DFT results

- ordered In0.5Ga0.5Sb(11-20) (P3m1, #156), 4.5 Å thick film: DFT-PBEsol electron affinity χ 3.81 eV